DFT results

Formula  System  Theory  Remark  Bond length d_N–H in the product for the bond formed in the reaction [Å]
non-crystalline Si<sub>3</sub>N<sub>4</sub> with areal densities of 4.3 fluorine atoms/nm² and 4.3 NH groups/nm²  etch step (*N)2SiF2 + H(g) → (*N)SiF2• + *NH (H• breaking the Si-N back bond, from the N side; once the site has reacted with 1 HF), site with one Si having initial d(Si–F) = 1.58, 1.58 Å and d(Si–N) = 1.72, 1.74 Å, breaking the 1.74 Å bond, cell area 1.16 nm²  r²SCAN+rVV10  its edge-sharing tetrahedra may be unusually reactive; one patch of a glass that a learned potential made; one site of one small amorphous model; the surface is metastable, as it has a lower form  1.02